At the hybrid DFT (HSE06) level, BeO in F-43m shows a theoretical energy gap of 8.72 eV. When BeO (P63mc) is measured, the band gap is 10.6 eV.
At the HSEsol level, SrPdH4 in No. 71 (+3% shear strain between [001] and [100]) shows a theoretical energy gap of 2.10 eV.
According to hybrid DFT (HSE06), ScCu2Ga4 in No. 166 (on the lattice of ScIr2Ga4) has a theoretical energy gap of 0.00 eV.
According to hybrid DFT (HSE06), CsKHgO2 in I4mm (on the lattice of CsRbHgO2) has a theoretical energy gap of 3.42 eV.
According to PBEsol+D3(BJ), Ba2ZnSi in Amm2 has a theoretical energy gap of 0.00 eV.
At the DFT (r2SCAN) level, CdSiN2 in No. 122 (-1.5% biaxial strain in the (001) plane) shows a theoretical energy gap of 2.22 eV.
According to DFT (LDA), Ca2Sn2AsP in P4mm has a theoretical energy gap of 0.00 eV.
At the ωB97X level, Cs2CoS2F in P-3m1 (+2.25% uniaxial strain along [0001]) shows a theoretical energy gap of 6.68 eV.
According to hybrid DFT (HSE06), KMnF2Cl2 in P4/mmm has a theoretical energy gap of 0.00 eV.
At the hybrid DFT (HSE06) level, SbRuF6 in No. 148 (remark: doubtful: it relaxed to a cell whose proportions differ from the given one's by over 8%) shows a theoretical energy gap of 2.52 eV.
According to optB88-vdW, HfTiPtSe6 in No. 156 has a theoretical energy gap of 0.00 eV.
According to DFT (r2SCAN), NbSnPtS6 in No. 156 has a theoretical energy gap of 0.00 eV.